When HgBO$_{2}$ (P2$_{1}$/c, no. 14) is calculated with r²SCAN+rVV10, the formation energy per atom is -1.73 eV/atom.